Simulation summary

We ran ωB97M-V/SMD//B3LYP-D4 on the aqueous cleavage of the Hf-O bond of HfF3-OSi(OH)3 (a cluster model of a silicate of Hf) by H3PO4 (3 further explicit waters, etchant at 1 mol/L, a path on which the metal first binds the new group) (remark: this method missed its lab check; includes the metal's uptake of water; the metal may hold too few waters; forms with a further bridge, which can be much lower, were left out) and found that its E_elec rel. to isolated reactants (TS4, Hf-O breaking) is -151.0 kJ/mol.